When a vacancy on O's site in MgO (electrically neutral) is calculated with HSE06 (remark: a lower structure may have been missed; this charge state may not be the stable one), the distance from the vacancy site to its 6 nearest Mg neighbors is 2.11 Å.